Computed values

| Compound | Symmetry | Case | Functional | Mean electron mass [electron masses] |
|---|---|---|---|---|
| BaSrO2 | P4/mmm, no. 123 | - | r2SCAN | 0.50 |
| In4Ga2Se5S | Cm, no. 8 | two-dimensional crystal, 1 monolayer | r2SCAN+D4 | 0.22 |